Calculated properties

r²SCAN run on Cu6FeSnS8 [F-43m] finished: sizes of spin moments (with spin-orbit coupling, Cu) = 0.17 μB, sizes of spin moments (with spin-orbit coupling, Fe) = 3.32 μB, net spin moment (with spin-orbit coupling) = 2.03 μB per formula unit
r2SCAN+rVV10 run on AuV2Te6 [No. 12] finished: sizes of spin moments (with spin-orbit coupling, V) = 1.88 μB
r2SCAN+rVV10 run on K2ReI2Br4 [No. 12] finished: sizes of spin moments (with spin-orbit coupling, Re) = 1.92 μB
r2SCAN+rVV10 run on Tl2CuHgBr6 [No. 12] finished: sizes of spin moments (with spin-orbit coupling, Cu) = 0.45 μB
r²SCAN run on Ce2NpHfN4 [No. 10] finished: sizes of spin moments (with spin-orbit coupling, Np) = 2.41 μB
r2SCAN+U run on Ra2SrNpO6 [P21/c] finished: sizes of spin moments (with spin-orbit coupling, Np) = 0.98 μB
r2SCAN+rVV10 run on Ba2TaS4 [I4/mmm] finished: sizes of spin moments (with spin-orbit coupling, Ta) = 0.26 μB
r2SCAN+rVV10 run on KGdAu2Sb2 [No. 164] finished: sizes of spin moments (with spin-orbit coupling, Gd) = 7.05 μB, net spin moment (with spin-orbit coupling) = 7.07 μB per formula unit
r2SCAN+rVV10 run on NaLiPuCl6 [No. 163] finished: sizes of spin moments (with spin-orbit coupling, Pu) = 3.67 μB, net spin moment (with spin-orbit coupling) = 3.86 μB per formula unit
r²SCAN run on Na4Pu3MoN8 [Cm] finished: sizes of spin moments (with spin-orbit coupling, Mo) = 0.16 μB, net spin moment (with spin-orbit coupling) = 9.60 μB per formula unit
r²SCAN run on SrCoSn2 [Cmcm] finished: sizes of spin moments (with spin-orbit coupling, Co) = 1.02 μB
r2SCAN+rVV10 run on Na4Bi3VSe8 [No. 166] finished: sizes of spin moments (with spin-orbit coupling, V) = 1.95 μB, net spin moment (with spin-orbit coupling) = 1.99 μB per formula unit